{"compound": "isolated neutral P–Ga atom pair", "system": "zero of energy at infinitely separated atoms, lowest electronic state obtained", "method": "scalar-relativistic MP2", "remark": "not checked against measurements", "V(r = 1.8 Å) [eV]": -0.447, "V(r = 2 Å) [eV]": -1.407}
{"compound": "NiSi₂ (nickel disilicide)", "space_group": "Fm-3m", "system": "free-standing 0.61 nm diameter [100] nanowire, 12 atoms per unit cell, composition Ni₄Si₈", "method": "r2SCAN", "remark": "partly reconstructed from the ideal cut; magnetic here, unlike the bulk, perhaps spuriously; another spin state competes", "density of states at the Fermi level [states/(eV atom)]": 0.339}
{"compound": "gaseous RuMe⁻", "system": "triplet, anion of: methylruthenium", "method": "ωB97X-D3(BJ)", "Ru–C distance [Å]": 2.032}
{"compound": "bare anatase TiO2(101)", "system": "ordered monolayer of the amine C18H39N (R-NH2 → RNH2*, R = octadecyl), 5.17 molecules per nm², 2 per cell", "method": "optB88-vdW on rev-vdW-DF2 geometries", "remark": "this kind of calculation missed its lab check; such changes were mostly too negative", "coating-induced work function change Δφ from the vacuum level shift under flat-band conditions [eV]": -2.90}
{"compound": "otherwise uncovered (10-10) surface of AlN", "system": "reaction Cl* + H* → HCl(g) (recombinative desorption) at two bonded surface atoms (Al-Cl and N-H), lateral cell area of 1.23 nm²", "method": "rev-vdW-DF2//r²SCAN+rVV10", "remark": "r2SCAN+rVV10 missed its lab check on barriers; no saddle was found", "ΔE‡ [eV]": 3.25}
{"compound": "amorphous 2:1:3 indium-gallium-zinc oxide", "system": "In atom (bonded to 5 O; 3.65 Å from the defect) at an O vacancy holding two H (charge 0; as two H on metals; the missing O was bonded to 1 In, 1 Ga and 2 Zn; nearest metals Ga at 1.9 Å, Zn at 2.1 Å, Zn at 2.1 Å, In at 2.4 Å and Zn at 3.3 Å)", "method": "r2SCAN", "remark": "not checked against measurements; a learned potential made the glass; with the core hole its sign may differ", "In 1s binding energy shift without final-state effects, relative to the In average in the defect-free film [eV]": -0.28, "initial-state In 1s core-level binding energy shift relative to the same atom in the defect-free structure [eV]": -0.07}
{"compound": "interstitial oxygen in amorphous indium zinc oxide (In:Zn = 1:1)", "system": "at a site where it rests at charge 0 as a peroxide ion, with O bonded to In at 2.19 Å, In at 2.23 Å, In at 2.30 Å, and O bonded to Zn at 1.99 Å, In at 2.27 Å", "method": "HISS", "remark": "a learned potential made the glass; not checked against measurements, and a related check on crystals missed; a single hole may be bound too weakly; one site in one model; includes a lasting rearrangement of the glass", "defect correlation energy U_eff [eV]": -1.10}
{"compound": "EtOH adsorbed on amorphous HfO2 with 6.7 OH per nm²", "system": "intact molecule, surface coverage 0.84 nm^-2", "method": "r²SCAN+rVV10", "remark": "one small patch, and a learned potential made the glass", "E_def(surface) [eV]": 0.17, "adsorbate preparation energy [eV]": 0.03, "interaction energy between the distorted adsorbate and distorted surface [eV]": -1.33, "nonlocal dispersion contribution to the adsorption energy [eV]": -0.35}
{"compound": "otherwise H-covered 4H-SiC(000-1) with bilayer steps", "system": "band of the antisymmetric deformation of SiH3 bonded to Si (2 modes per cell) at the reacting site after the step SiH4(g) → SiH3* + H* (at an atom of a step's edge and the lower terrace's nearest (bare Si and bare C); with very narrow terraces), 2.6 nm² cell", "method": "r²SCAN+rVV10", "remark": "the product may have lower forms", "intensity-weighted mean harmonic frequency [cm⁻¹]": 946, "ω_harm (D in place of H) [cm⁻¹]": 678}
{"compound": "Sn(NMe2)4 adsorbed on β-Si3N4(0001) with 6.0 OH and 6.0 NH per nm²", "system": "intact molecule, surface coverage 0.67 nm^-2", "method": "r²SCAN+rVV10", "remark": "the surface is metastable, as it has a lower form", "adsorbate charge state from Bader charge analysis (net charge, electron gain negative) [e]": 0.18, "change in vacuum level on adsorption [eV]": -1.36}
{"compound": "Si0.5Ge0.5(100)-(2×1), with one H on each dimer atom", "system": "surface Ge atom (bonded to H and 2 Ge, and to N of the adsorbate; level with the adsorbate-free surface's top heavy atom) beside reacted NF3 (split into F2N (on Ge) and F (on Si)), coverage 0.82 per nm²", "method": "r²SCAN on r²SCAN+rVV10 geometries", "remark": "one random arrangement of the alloy; other products may be lower", "Ge Bader charge (ground state) [e]": 0.75, "net Bader charge of the core-ionized germanium atom, core-hole charge included [e]": 0.57}
{"compound": "an isolated pair of neutral Be and V atoms", "system": "lowest electronic state found, relative to the separate atoms", "method": "scalar-relativistic LDA", "remark": "not checked against measurements", "V(r = 0.7 Å) [eV]": 83.63, "V(r = 0.8 Å) [eV]": 48.59, "V(r = 0.9 Å) [eV]": 28.11, "V(r = 1 Å) [eV]": 16.54, "V(r = 1.1 Å) [eV]": 10.14, "V(r = 1.2 Å) [eV]": 6.670}
{"compound": "initially clean α-Al₂O₃(0001) surface with 7.3 O atoms per nm² each replaced by 2 Cl", "system": "A = 1.37 nm² per surface cell", "method": "RPBE//r²SCAN+rVV10", "remark": "a rebuilt layer, which a real surface needn't reach", "shift of the vacuum level from the unmodified surface, relative to the potential deep in the slab [eV]": 3.69}
{"compound": "a free-standing (011) film of 8 cation layers cut from polar orthorhombic (Pca21) Hf0.5Zr0.5O2", "system": "polar axis c, Hf and Zr in alternate planes, at -3% biaxial strain, with 1 × (OH⁻ added on the positive face and H⁺ added on the negative face) per 35 Å² cell", "method": "r²SCAN+rVV10", "remark": "not checked against measurements; rough, as the bare film leaves this phase", "formation energy per pair of surface charges from the clean film and H₂O (negative when energetically favoured) [eV]": -0.891}
{"compound": "a single Cl adatom on bare β-Mo2N(001)", "method": "rev-vdW-DF2", "remark": "not checked against measurements", "adatom binding energy relative to the free atom (negative = bound) [eV]": -4.147}
{"compound": "CO adsorbed on Al-terminated RuAl(100) precovered with 5.6 C per nm²", "system": "lateral cell area: 1.07 nm²", "method": "r²SCAN+rVV10//rev-vdW-DF2", "remark": "the same calculation in rev-vdW-DF2 missed its lab check on clean surfaces; the surface itself rearranges", "adsorption energy ΔE_ads (exothermic negative) [eV]": -1.25, "adsorption energy relative to that on the clean surface (positive = destabilized) [eV]": -0.39}
{"compound": "TiO₂ (anatase, 16 f.u.) with La on 1 of the Ti sites and F on 1 of the O sites", "system": "stress-free Pm cell, most stable ordering found, in the frame of the ideal anatase cell with a ≤ b", "method": "PBEsol on r²SCAN+rVV10 geometries", "remark": "this method missed its lab check", "optical dielectric constant along the a axis": 6.42, "high-frequency dielectric constant along b": 6.20, "electronic (ion-clamped) permittivity along c": 5.85}
{"compound": "reaction Rh(cod)(Cp)* + O* → Rh(cyclo[CH2CH2CHCHCH2CHCHCH])(Cp)* + OH* on Rh(111) precovered with 5.1 O per nm²", "system": "1.57 nm² cell, cod: 1,5-cyclooctadiene", "method": "RPBE//rev-vdW-DF2", "activation energy relative to the separately adsorbed reactants [eV]": 1.32}
{"compound": "clean Ge(100)-p(2×2) with buckled dimers", "system": "surface Ge atom (bonded to 3 Ge, and to Ge of the adsorbate; 0.4 Å below the adsorbate-free surface's top heavy atom) beside reacted GeH4 (split into GeH3 (on Ge) and H (on Ge)), coverage 0.78 × 10¹⁴ cm⁻²", "method": "PBEsol ΔSCF on r²SCAN+rVV10 geometries", "remark": "its lab check passed, but had no case like this; a 3p hole stands in for the 3d one; other products may be lower", "Ge 3d5/2 binding energy (referenced to the vacuum level of the adsorbate-free surface, calibrated to one measured line) [eV]": 34.01, "Ge 3d5/2 chemical shift referenced to the substrate's own Ge 3d5/2 line [eV]": 0.18}
{"compound": "Au/Au(2 ML)/Ru(0001) (single adatom, pseudomorphic film)", "method": "transition-state theory on RPBE", "remark": "not checked against measurements; the adatom is metastable, as it's lower once it enters or rearranges the surface; the added element's arrangement is assumed; the prefactor is assumed, and may be tenfold off; only a scale, as the barrier is under 3 kT", "adatom hop rate per path along the easy diffusion direction at 400 °C [s⁻¹]": 1.2e+12}
{"compound": "cyclo[CH₂CH₂CHCHCH](ad) → HCp(ad) + H(ad) on NbSi₂(10-12) (Si-terminated)", "method": "harmonic transition-state theory on r²SCAN+rVV10//rev-vdW-DF2", "remark": "the same calculation in rev-vdW-DF2 missed its lab check on barriers; the surface itself rearranges; the barrier may be far too high, as the path may not begin at the reactant's lowest pose", "decadic logarithm of the forward rate coefficient in s⁻¹ at 200 °C": 0.0, "decadic logarithm of the forward rate coefficient in s⁻¹ at 300 °C": 2.4, "decadic logarithm of the forward rate coefficient in s⁻¹ at 400 °C": 4.0, "log10 of the reverse rate constant in s⁻¹ at 300 °C, per site at unit coverages": 1.9}
{"compound": "the gas-phase dissociation ZnMe(GeH3)⁺ → Zn(GeH3) + CH3⁺", "method": "ωB97M-V//ωB97X-D3(BJ)", "remark": "not checked against measurements", "ΔE_diss(0 K) [eV]": 4.16}
{"compound": "ZB gallium arsenide", "system": "interstitial F diffusion, path: the lowest for long-range travel, charge -1", "method": "PBEsol", "migration energy [eV]": 0.90}
{"compound": "the reactant complex of the gas-phase reaction HfI4 + SiH(OSiH3)3 → Hf(Si(OSiH3)3)I3 + HI", "system": "singlet; second reactant: a molecular model of a hydride; surface modeled: silica", "method": "ωB97X-D3(BJ)", "distance between the H and I atoms that become bonded in the reaction [Å]": 3.25, "Mayer bond order (MBO) of the H–I bond created during the reaction": 0.00}